PBEsol on r2SCAN geometries run on Pd₂Si (palladium silicide) (P6̄2m, hexagonal), Cu diffusion via vacancies, substitutional on the Pd site, paired with a Pd vacancy, chemical potentials limited by the elemental phases or spontaneous vacancy formation, competing compounds neglected (remark: the same calculation in r2SCAN missed its lab check; diffusion in real samples may be far faster) finished: activation energy of diffusion with equilibrium vacancies (Pd-rich) = 2.67 eV, activation energy of diffusion with equilibrium vacancies (Si-rich) = 1.52 eV
RPBE on r2SCAN geometries run on Mo₃Si (trimolybdenum silicide) (Pm3̄n, cubic), Bi diffusion via vacancies, substitutional on the Mo site, paired with a Mo vacancy, chemical potentials limited by the elemental phases or spontaneous vacancy formation, competing compounds neglected (remark: the same calculation in r2SCAN missed its lab check; an upper bound; diffusion in real samples may be far faster) finished: activation energy of diffusion with equilibrium vacancies (Mo-rich) = 3.38 eV, activation energy of diffusion with equilibrium vacancies (Si-rich) = 2.97 eV
DFT (r2SCAN) run on TiSi (titanium monosilicide) (Pnma, orthorhombic), In diffusion via vacancies, replacing silicon, paired with a silicon vacancy, axes b < c < a, rich limits from the pure elements or spontaneous vacancy formation, competing compounds not considered (remark: this method missed its lab check; diffusion in real samples may be far faster) finished: activation energy of diffusion with equilibrium vacancies (Ti-rich) = 4.27 eV, activation energy of diffusion with equilibrium vacancies (Si-rich) = 5.88 eV
PBEsol on r2SCAN geometries run on RuAl (ruthenium aluminide) (Pm3̄m, cubic), Nb diffusion via vacancies, substitutional on the Al site, paired with an Al vacancy, chemical potentials limited by the elemental phases or spontaneous vacancy formation, competing compounds neglected (remark: the same calculation in r2SCAN missed its lab check; the vacancy wasn't relaxed in its final electronic state; diffusion in real samples may be far faster) finished: activation energy of diffusion with equilibrium vacancies (Ru-rich) = 6.28 eV, activation energy of diffusion with equilibrium vacancies (Al-rich) = 7.53 eV
PBEsol on r2SCAN geometries run on Ni₃Si (trinickel silicide) (Pm3̄m, cubic), Be diffusion via vacancies, substitutional on the Ni site, paired with a Ni vacancy, chemical potentials limited by the elemental phases or spontaneous vacancy formation, competing compounds neglected (remark: the same calculation in r2SCAN missed its lab check; an upper bound; diffusion in real samples may be far faster) finished: activation energy of diffusion with equilibrium vacancies (Ni-rich) = 2.74 eV, activation energy of diffusion with equilibrium vacancies (Si-rich) = 2.03 eV
DFT (r2SCAN) run on Ti₂CN (I4₁/amd, tetragonal), Sn diffusion via vacancies, ordered-alloy cell, substitutional defect at Ti as a complex with a Ti monovacancy (remark: this method missed its lab check; diffusion in real samples may be far faster) finished: activation energy of diffusion with equilibrium vacancies (against bulk Ti) = 9.70 eV
RPBE on r2SCAN geometries run on IrSi (iridium monosilicide) (Pnma, orthorhombic), Au diffusion via vacancies, at an Ir lattice site with a paired Ir vacancy, cell axes ordered b < a < c, rich limits bounded by the pure elements or by spontaneously forming vacancies, no competing compounds included (remark: the same calculation in r2SCAN missed its lab check; an upper bound; diffusion in real samples may be far faster) finished: activation energy of diffusion with equilibrium vacancies (Ir-rich) = 4.44 eV, activation energy of diffusion with equilibrium vacancies (Si-rich) = 3.11 eV
RPBE on r2SCAN geometries run on Nb (Im-3m), Sc migration by the vacancy mechanism, on Nb's site, paired with a vacancy of Nb (remark: the same calculation in r2SCAN missed its lab check on differences between solutes) finished: activation energy of diffusion with equilibrium vacancies = 2.77 eV, activation energy of diffusion at a fixed vacancy concentration = 0.16 eV
PBEsol on r2SCAN geometries run on HfC (hafnium carbide) (Fm3̄m, cubic), Nb diffusion via vacancies, substitutional on the Hf site, paired with a Hf vacancy, chemical potentials limited by the elemental phases or spontaneous vacancy formation, competing compounds neglected (remark: the same calculation in r2SCAN missed its lab check; diffusion in real samples may be far faster) finished: activation energy of diffusion with equilibrium vacancies (Hf-rich) = 14.24 eV, activation energy of diffusion with equilibrium vacancies (C-rich) = 13.02 eV
PBEsol on r2SCAN geometries run on Rh (rhodium) (Fm3̄m, cubic), Be diffusion via vacancies, Rh-site substitutional–vacancy pair, vacancy also on the Rh site (remark: the same calculation in r2SCAN missed its lab check on differences between solutes) finished: activation energy of diffusion with equilibrium vacancies = 3.51 eV, activation energy of diffusion at a fixed vacancy concentration = 1.34 eV
DFT (r2SCAN) run on Nb₄N₃ (I4/mmm, tetragonal), Ca diffusion via vacancies, substitutional on the Nb site, paired with a Nb vacancy, chemical potentials limited by the elemental phases or spontaneous vacancy formation, competing compounds neglected (remark: this method missed its lab check; diffusion in real samples may be far faster) finished: activation energy of diffusion with equilibrium vacancies (Nb-rich) = 5.10 eV, activation energy of diffusion with equilibrium vacancies (N-rich) = 3.47 eV
RPBE on r2SCAN geometries run on RhAl (rhodium aluminide) (Pm3̄m, cubic), vacancy-mediated Rh self-diffusion, self-diffusion, chemical potentials bounded by the elemental phases or spontaneous vacancy formation, competing compounds not considered (remark: the same calculation in r2SCAN missed its lab check; diffusion in real samples may be far faster) finished: activation energy of diffusion with equilibrium vacancies (Rh-rich) = 4.75 eV, activation energy of diffusion with equilibrium vacancies (Al-rich) = 3.17 eV
DFT (r2SCAN) run on V₂AlC (vanadium aluminum carbide) (P6₃/mmc, hexagonal), Rh diffusion via vacancies, Al-site substitutional–vacancy pair, vacancy also on the Al site (remark: this method missed its lab check; diffusion in real samples may be far faster) finished: activation energy of diffusion with equilibrium vacancies (against bulk Al) = 4.05 eV
RPBE on r2SCAN geometries run on TiSi₂ (titanium disilicide) (Cmcm, orthorhombic), Ru diffusion via vacancies, on the Ti site, paired with a V_Ti, axes a < c < b, rich limits from the pure elements or spontaneous vacancy formation, competing phases ignored (remark: the same calculation in r2SCAN missed its lab check; an upper bound; diffusion in real samples may be far faster) finished: activation energy of diffusion with equilibrium vacancies (Ti-rich) = 6.31 eV, activation energy of diffusion with equilibrium vacancies (Si-rich) = 4.93 eV
optB86b-vdW on r2SCAN geometries run on WSi₂ (tungsten disilicide) (I4/mmm, tetragonal), Sc diffusion via vacancies, substitutional on the W site, paired with a W vacancy, chemical potentials limited by the elemental phases or spontaneous vacancy formation, competing compounds neglected (remark: the same calculation in r2SCAN missed its lab check; may not be converged with the cell's size; an upper bound; diffusion in real samples may be far faster) finished: activation energy of diffusion with equilibrium vacancies (W-rich) = 9.23 eV, activation energy of diffusion with equilibrium vacancies (Si-rich) = 8.31 eV
DFT (r2SCAN) run on NiSi₂ (nickel disilicide) (Fm3̄m, cubic), vacancy-mediated Si self-diffusion, self-diffusion, chemical potentials bounded by the elemental phases or spontaneous vacancy formation, competing compounds not considered (remark: this method missed its lab check; an upper bound; diffusion in real samples may be far faster) finished: activation energy of diffusion with equilibrium vacancies (Ni-rich) = 1.38 eV, activation energy of diffusion with equilibrium vacancies (Si-rich) = 1.55 eV
optB86b-vdW on r2SCAN geometries run on RuSi (ruthenium monosilicide) (Pm3̄m, cubic), Ir diffusion via vacancies, substitutional on the Ru site, paired with a Ru vacancy, chemical potentials limited by the elemental phases or spontaneous vacancy formation, competing compounds neglected (remark: the same calculation in r2SCAN missed its lab check; an upper bound; diffusion in real samples may be far faster) finished: activation energy of diffusion with equilibrium vacancies (Ru-rich) = 4.96 eV, activation energy of diffusion with equilibrium vacancies (Si-rich) = 4.36 eV
RPBE on r2SCAN geometries run on ScAl (Pm3̄m, cubic), Ge diffusion via vacancies, substitutional on the Al site, paired with an Al vacancy, chemical potentials limited by the elemental phases or spontaneous vacancy formation, competing compounds neglected (remark: the same calculation in r2SCAN missed its lab check; the whole cell distorts, so it may depend on the cell's size; an upper bound; diffusion in real samples may be far faster) finished: activation energy of diffusion with equilibrium vacancies (Sc-rich) = 2.56 eV, activation energy of diffusion with equilibrium vacancies (Al-rich) = 3.42 eV
RPBE on r2SCAN geometries run on NbSi2 (P6222), Hf migration by the vacancy mechanism, on Nb's site, paired with a vacancy of Nb, rich limits set by the pure elements or spontaneous vacancies, ignoring other compounds (remark: the same calculation in r2SCAN missed its lab check; an upper bound; diffusion in real samples may be far faster) finished: activation energy of diffusion with equilibrium vacancies (Nb-rich) = 8.14 eV, activation energy of diffusion with equilibrium vacancies (Si-rich) = 6.56 eV
optB86b-vdW on r2SCAN geometries run on TiB₂ (titanium diboride) (P6/mmm, hexagonal), Bi diffusion via vacancies, substitutional on the Ti site, paired with a Ti vacancy, chemical potentials limited by the elemental phases or spontaneous vacancy formation, competing compounds neglected (remark: the same calculation in r2SCAN missed its lab check; may not be converged with the cell's size; an upper bound; diffusion in real samples may be far faster) finished: activation energy of diffusion with equilibrium vacancies (Ti-rich) = 10.04 eV, activation energy of diffusion with equilibrium vacancies (B-rich) = 6.75 eV
PBEsol on r2SCAN geometries run on Mo3Al (Pm-3n), La migration by the vacancy mechanism, on Mo's site, paired with a vacancy of Mo, rich limits set by the pure elements or spontaneous vacancies, ignoring other compounds (remark: the same calculation in r2SCAN missed its lab check; diffusion in real samples may be far faster) finished: activation energy of diffusion with equilibrium vacancies (Mo-rich) = 5.71 eV, activation energy of diffusion with equilibrium vacancies (Al-rich) = 5.39 eV
PBEsol on r2SCAN geometries run on W (tungsten) (Pm3̄n, cubic), Ni diffusion via vacancies, W-site substitutional–vacancy pair, vacancy also on the W site (remark: the same calculation in r2SCAN missed its lab check on differences between solutes) finished: activation energy of diffusion with equilibrium vacancies = 6.51 eV, activation energy of diffusion at a fixed vacancy concentration = 2.76 eV
DFT (r2SCAN) run on Ti2N (P42/mnm), Re migration by the vacancy mechanism, on Ti's site, paired with a vacancy of Ti, rich limits set by the pure elements or spontaneous vacancies, ignoring other compounds (remark: this method missed its lab check; diffusion in real samples may be far faster) finished: activation energy of diffusion with equilibrium vacancies (Ti-rich) = 7.13 eV, activation energy of diffusion with equilibrium vacancies (N-rich) = 4.93 eV
DFT (r2SCAN) run on NbC (niobium carbide) (Fm3̄m, cubic), Si diffusion via vacancies, substitutional on the C site, paired with a C vacancy, chemical potentials limited by the elemental phases or spontaneous vacancy formation, competing compounds neglected (remark: this method missed its lab check; diffusion in real samples may be far faster) finished: activation energy of diffusion with equilibrium vacancies (Nb-rich) = 2.39 eV, activation energy of diffusion with equilibrium vacancies (C-rich) = 2.45 eV